| Formula | Space group | System | Functional | Result | observed |
|---|---|---|---|---|---|
| In2Ga3As5 | Imm2 | +3% biaxial strain in the (001) plane, other dimensions held | HSE06 | calculated smallest valence-to-conduction band gap at the same k-point 0.334 eV | Ga0.6In0.4As (alloy, F-43m): band gap 0.9 eV (polycrystal, direct, n-type, extrapolated to 0 K, optical absorption) |
| Zn₃MgSe₃Te | Imm2 | - | r2SCAN | E_f -0.89 eV/atom | - |
| Co₂Ru₂TiHfSc₂ | P4mm | +3.38% shear, axes [001] and [110] | PBEsol+DMFT | calculated band gap 0.00 eV | - |
| CdSb2 | I4122 | - | r2SCAN | isotropic shear modulus μ (Hill approximation) 16.31 GPa; Young's modulus E in the Hill approximation 42.20 GPa; elastic modulus C11 40.14 GPa; elastic modulus C12 30.24 GPa; elastic modulus C13 26.43 GPa | - |